compound; space group; method; EFG tensor eigenvalue V_zz for Y [×10²¹ V/m²]; Y-site field-gradient asymmetry parameter; EFG tensor eigenvalue V_zz for Rh [×10²¹ V/m²]; Rh-site field-gradient asymmetry parameter
YRh2Al5; Immm; r²SCAN; 10.2; 0.15; -3.80; 0.04